Simulation summary

| formula | symmetry | system | method | remark | result |
|---|---|---|---|---|---|
| freestanding (001)-oriented HfO2 thin film 6 cation layers thick, cut from the ferroelectric orthorhombic Pca2_1 phase | - | 1×2 slab, polar c axis, OH⁻ and H⁺ adsorbed on the positive and negative faces respectively (2 each), 2 Sm-for-Hf substitution and 1 O vacancy, counts per 52 Å² cell, dopants mid-slab | r2SCAN+rVV10 | not checked against measurements; the doped film is only metastable; sensitive to the arrangement of H; the k-mesh can miss a band edge; 4f levels left out | ionization potential of the positively poled surface 6.62 eV; IP (P⁻ surface) 7.00 eV; P+ surface electron affinity 2.36 eV; electron affinity χ of the negatively poled surface 2.75 eV; calculated bandgap energy (counting any surface states) 4.25 eV |
| Ti | P63/mmc | randomly placed P atoms on Ti sites, 3.1 per 100 lattice sites | GGA-PBEsol | - | electronic density of states at the Fermi energy, N(EF) 1.0 states/(eV atom) |
| clean (110) facet of Mo | - | full inhibitor layer of methoxytrimethylsilane (bound by SiMe3(OMe) → SiC4H11O* + ½ H2), in-plane cell area 1.54 nm², areal density of 2.6 molecules/nm² | r2SCAN+rVV10 | - | mean surface-adsorbate C-Mo bond length 2.38 Å; mean surface-adsorbate O-Mo bond length 2.22 Å; mean Q_Bader of a molecule's largest adsorbed fragment -0.63 e; dipole moment change per cell with respect to the uninhibited surface (positive end outward = positive) 1.72 e Å |
| bare W(110) vs. amorphous Si3N4 (4.3 nm⁻² NH2, 4.3 nm⁻² NH) | - | initial uptake of bis(cyclopentadienyl)dihydridomolybdenum after the inhibitor acetylacetone (enol) (100 Pa; a layer with a one-molecule gap in each cell wherever it stays), precursor partial pressure 10 Pa | transition-state theory on optB88-vdW//r2SCAN+rVV10 (no better than guessing on published processes) | r2SCAN+rVV10 missed its lab check on sticking probabilities; first steps on ideal surfaces, not a film's selectivity; one patch of a glass that a learned potential made; the slab has a lower form; this approach missed its lab check on selectivity; uptake on W(110) may be too high | lg of the substrate-to-substrate uptake rate ratio, W(110) divided by Si3N4, T = 150 °C 31.8; lg of the substrate-to-substrate uptake rate ratio, W(110) divided by Si3N4, T = 250 °C 26.8; lg of the substrate-to-substrate uptake rate ratio, W(110) divided by Si3N4, T = 350 °C 23.4 |